| crystal | symmetry | case | theory | computed band-gap energy [eV] |
|---|---|---|---|---|
| LuAl2Si2 | P-3m1 | under biaxial strain of +1.6% in the (0001) plane, other dimensions fixed | DFT-r2SCAN | 0.00 |
| CdZn4Se2Te3 | R3m | uniaxial strain ε = +1% along [1-100] | HISS+SOC | 1.16 |
| Ga2AlNP2 | I-4m2 | (001) in-plane biaxial strain of -1.2% | SCAN0 | 2.29 |
| Cu5Ga | Cmmm | (001) in-plane biaxial strain of +2% | HSEsol | 0.00 |